First-principles data

Au2Cs3GaPt2 (space group Pmmn) by r2SCAN → density 8.03 g/cm³, cohesive energy 3.09 eV/atom, states at Fermi level 0.373 per eV per atom
C3Hf2NW2 (space group P63/mmc) by PBE → net magnetic moment 0.0 μB per atom